NiAl (nickel monoaluminide) (Pm-3m, #221), vacancy-assisted tantalum migration, substituting for Ni, as a complex with a vacant Ni site | RPBE on r2SCAN geometries (remark: the same calculation in r2SCAN missed its lab check; an upper bound) | diffusion activation energy at constant vacancy concentration: 2.24 eV
RhSi (rhodium monosilicide) (Pnma, #62), rhodium-on-silicon antisite defect | RPBE + dilute-defect thermodynamics (remark: not checked against measurements) | apparent defect formation energy at 300 °C, stoichiometric composition: 3.01 eV | apparent defect formation energy at 300 °C, 0.2 at.% excess Rh: 0.00 eV | apparent defect formation energy at 300 °C, 0.2 at.% excess Si: 5.69 eV
isolated Cu atom on substrate-free 1H-WSe2 single layer with two side-by-side through-thickness Se divacancies | rev-vdW-DF2 on r2SCAN+rVV10 geometries (remark: not checked against measurements; leaving the opening costs more) | through-sheet diffusion barrier from where the atom lands: 1.36 eV
amorphous ternary oxide containing indium and zinc in a mole ratio of 1 to 3, O atom (bonded to 1 In and 3 Zn; 3.06 Å from the defect) at an O vacancy holding one H (charge +1; as H on metal; the missing O was bonded to 3 In and 1 Zn; nearest metals Zn at 2.0 Å, In at 2.1 Å, In at 2.2 Å, In at 2.7 Å and Zn at 2.8 Å) | r2SCAN (remark: such values missed their lab check; a learned potential made the glass; the sign means little, as η is near 1) | oxygen-17 quadrupolar coupling C_Q: 2.89 MHz | quadrupole asymmetry parameter η: 0.93
amorphous SiO2 with 4.1 OH per 100 Å² of surface, reaction [C2H3O2]* + Mo(NtBu)2(NMe2)2 → NMe2* + [C2H3O2]Mo(NtBu)2(NMe2) (Mo(NtBu)2(NMe2)2 = bis(tert-butylimido)bis(dimethylamido)molybdenum) at a full inhibitor layer of acetic acid (bound by AcOH + OH* → C2H3O2* + H2O; 3.4 per nm²), less one molecule per cell,, A = 1.45 nm², P = 10 Pa | transition-state theory on rev-vdW-DF2//r2SCAN+rVV10 (remark: not checked against measurements; an unconfirmed saddle; one patch of a glass that a learned potential made; the slab has a lower form; with estimated vibrations) | log10 of the forward rate constant from the adsorbed state (s⁻¹) at 250 °C: 3.4
NbSi2 (niobium disilicide) (P6_422, #181), (10-12) facet, outer planes as cut: Si/Si2/Si/NbSi at depths of 0.0/0.5/0.9/1.3 Å | optB88-vdW//rev-vdW-DF2 (remark: not checked against measurements) | WF: 5.07 eV; vs experiment: NbSi2 (P6222): work function 4.19 eV (298 K)
BN (boron nitride) (F-43m, #216), slip by 1/6[11-2] on (111), slip between the closely spaced atomic planes (glide set) | HSE06 on r2SCAN geometries (remark: not checked against measurements) | unstable stacking-fault energy, relaxed only along the normal: 3695 mJ/m² | GSFE at full slip (normal relaxation only): 209 mJ/m²
(Ca, Ti)-codoped w-AlN with Ca on 8.33% and Ti on 8.33% of cation sites, zero pressure, one Al40Ca4Ti4N48 SQS | PBEsol (remark: the same calculation in r2SCAN+rVV10 missed its lab check) | ordinary component of the high-frequency dielectric tensor, E ⊥ c: 5.14 | high-frequency dielectric constant parallel to the c axis: 5.48